According to r2SCAN+rVV10, SbTe2 (C2/m) (no spin) has a ρ of 6.61 g/cc, a crystal binding energy relative to isolated atoms of 2.65 eV/atom and a DOS(E<sub>F</sub>) of 0.56 per eV per atom.

According to r2SCAN, Bi<sub>2</sub>MnFeO<sub>6</sub> (P1) (remark: the magnetic order is undecided) has a net spin moment of 0.40 μB/atom.

At the HSE06 level, Cs<sub>3</sub>OsO<sub>4</sub> (I4/mmm) shows a theoretical band gap of 1.59 eV.

According to r2SCAN, SeBr<sub>2</sub> (selenium dibromide) (P4<sub>2</sub>/mnm) has an average volume per atom of 38.1 Å3/atom.

At the AFQMC on cohesion (against r2SCAN) level, MgBe<sub>4</sub>CN<sub>2</sub> (R-3m) shows an auxiliary-field quantum Monte Carlo correction to the cohesive energy of -0.14 eV/atom.

According to r2SCAN+rVV10, BiPd<sub>2</sub>ZrS<sub>6</sub> (Pm) has an average volume per atom of 21.7 Å3/atom.

According to HSE06, Rb<sub>2</sub>Li<sub>8</sub>Ca<sub>7</sub>B<sub>54</sub>F<sub>8</sub> (P4mm) has a theoretical band gap of 0.44 eV.

According to r2SCAN, Au<sub>2</sub>RuO<sub>3</sub> (Pm) has a net spin moment of 0.04 μB/atom.